Simulation summary

sinoite (disilicon dinitride oxide), tungsten replacing silicon (W(Si)) by DD-RSH-CAM => nearest-neighbor W-O distance (charge state -4) 1.96 angstrom, magnitude of the W displacement from its lattice site for defect charge -4 0.74 angstrom